DFT results

[r²SCAN0] BeZn3TeS3 (space group R3m), Cm order with 50% unlike pairs: median optical transition energy E_med = 7.888 eV
[GGA-PBEsol] Al₇N₂P₅ (space group I-4m2), in the Ga₇N₂P₅ lattice: median optical transition energy E_med = 4.924 eV
[HSE06+BSE] Zr4Au4AlGa3 (space group P-43m), +3% uniaxial strain along [001]: median optical transition energy E_med = 2.537 eV
[GGA-PBEsol] CdZrSi2O7 (space group C2): median optical transition energy E_med = 9.718 eV
[DFT-LDA] PtSn₂HfS₈ (space group P3m1), (0001)-plane biaxial strain: +3.6%: median optical transition energy E_med = 3.546 eV, strain energy Es = 27.19 meV atom⁻¹, mean in-plane normal stress in the tension-positive convention = 5.740 GPa
[DFT-LDA] SnIn₂F₄ (space group I4/mmm): median optical transition energy E_med = 3.851 eV, Hill shear modulus = 17.50 GPa, isotropic Young's modulus in the Voigt–Reuss–Hill (VRH) scheme = 45.75 GPa, elastic stiffness c11 = 61.38 GPa, elastic stiffness c12 = 40.03 GPa
[GGA-PBEsol] BeMg2SeTe2 (space group Imm2), +1.2% biaxial strain in the (010) plane: median optical transition energy E_med = 5.061 eV, strain energy Es = 1.791 meV atom⁻¹, mean in-plane normal stress in the tension-positive convention = 0.911 GPa
[r²SCAN] NbTaAl₂O₈ (space group P2): median optical transition energy E_med = 8.892 eV
[AM05] SnZrHf₂O₈ (space group P-42m): median optical transition energy E_med = 8.375 eV
[SOGGA] Ta₂Mg₂O₇ (space group C2/m): median optical transition energy E_med = 8.389 eV
[M06-HF] NaHSe (space group C2/m): median optical transition energy E_med = 12.69 eV
[r²SCAN] Zn₅PbS₄Te₂ (space group R3): median optical transition energy E_med = 5.334 eV
[r²SCAN] Al6NP4As (space group P3m1): median optical transition energy E_med = 5.387 eV
[r²SCAN] Sr₃GeO (space group Pnma): median optical transition energy E_med = 2.575 eV
[GGA-PBEsol] LiRbGeF₆ (space group P312), (11-20)-plane biaxial strain: +3%, cell clamped out of plane: median optical transition energy E_med = 15.06 eV, strain energy Es = 3.364 meV atom⁻¹, mean in-plane normal stress in the tension-positive convention = 1.677 GPa
[rMS-RPBEl] Rb2NaCoH6 (space group P-3m1): median optical transition energy E_med = 7.103 eV
[GGA-PBEsol] Zn₇MgS₇Se (space group P3m1), in the CdZn₇S₇Se lattice: median optical transition energy E_med = 6.044 eV
[DFT-LDA] Xe (xenon) (space group Im-3m): median optical transition energy E_med = 9.540 eV
[HSE06+BSE] Ga₂LiPSe₂ (space group I-4m2): median optical transition energy E_med = 5.098 eV
[r²SCAN] Al₃BNP₃ (space group Cm), (010)-plane biaxial strain: +2%, cell clamped out of plane: median optical transition energy E_med = 5.244 eV, strain energy Es = 10.71 meV atom⁻¹, mean in-plane normal stress in the tension-positive convention = 5.345 GPa
[GGA-PBEsol] Cs2MgZnAg2S4 (space group C222): median optical transition energy E_med = 5.661 eV
[GGA-PBEsol] Ag6Si2O7 (space group P2/c), +3% uniaxial strain along [010], other dimensions held: median optical transition energy E_med = 4.598 eV, strain energy Es = 3.137 meV atom⁻¹, σ_uniaxial (tensile > 0) = 2.747 GPa
[GGA-PBEsol] VSc₂AsO₈ (space group Amm2), (001)-plane biaxial strain: +2.25%: median optical transition energy E_med = 6.858 eV, mean in-plane normal stress in the tension-positive convention = 3.885 GPa
[rev-vdW-DF2] Ge₂Bi₂S₅ (space group P-3m1), (0001)-plane biaxial strain: +2.4%: median optical transition energy E_med = 2.617 eV, strain energy Es = 8.109 meV atom⁻¹, mean in-plane normal stress in the tension-positive convention = 2.339 GPa